{"compound": "Ba₃Y₂WO₉", "space_group": "P-3m1, trigonal", "method": "r2SCAN meta-GGA", "E_f [eV/atom]": -3.27}
{"compound": "Zn3Se3·8H2O", "space_group": "P21", "method": "r²SCAN+rVV10", "E_f [eV/atom]": -0.99}
{"compound": "orthorhombic InS", "experimental value": "formation enthalpy -138.1 kJ/mol (298.15 K)", "method": "r²SCAN+rVV10", "E_f [eV/atom]": -0.71}
{"compound": "Be(H₂PO₂)₂", "space_group": "I-42d, tetragonal", "method": "r²SCAN+rVV10", "E_f [eV/atom]": -1.42}
{"compound": "LaH3", "space_group": "P63cm", "method": "r2SCAN meta-GGA", "E_f [eV/atom]": -0.68}
{"compound": "(PF₃)(NH₃)", "space_group": "Cm, monoclinic", "method": "r²SCAN+D4", "E_f [eV/atom]": -1.42}
{"compound": "Rb₂HgPdCl₆", "space_group": "I4/mmm, tetragonal", "method": "HSEsol", "E_f [eV/atom]": -1.30}
{"compound": "H₃SI", "space_group": "R3m, rhombohedral", "method": "r²SCAN+D4", "E_f [eV/atom]": -0.14}
{"compound": "Li₂MgO₂", "space_group": "Fdd2, orthorhombic", "method": "r²SCANh", "E_f [eV/atom]": -2.27}
{"compound": "Hf₆O₉N₂", "space_group": "P1, triclinic", "method": "GGA-PBE", "E_f [eV/atom]": -3.05}
{"compound": "RbInSn₂Se₆", "space_group": "Cmcm, orthorhombic", "method": "r²SCAN+rVV10", "E_f [eV/atom]": -0.70}
{"compound": "NaReO₄", "space_group": "I4₁/amd, tetragonal", "experimental value": "NaReO4 (I41/a): formation enthalpy -1042 kJ/mol (298.15 K)", "method": "optB86b-vdW", "E_f [eV/atom]": -1.93}